First-principles data

Mo(CH3NCH2)(N(CH3)2)3 adsorbed on Mo(321) by RPBE//rev-vdW-DF2 (remark: the same calculation in rev-vdW-DF2 missed its lab check; some starts fell apart, so it may be short-lived) => E_f (vs. Mo(s), CH₄(g), NH₃(g), H₂(g)) 9.50 eV